DFT results

Within DFT (r2SCAN), monoclinic Ni1 Ta5 (No. 10) is found to have a density of electronic states g(E) within roughly 0.4 eV on either side of the Fermi level of 0.969 states/eV per atom and a highest Γ-point phonon frequency of the simulation cell of 194.0 cm⁻¹.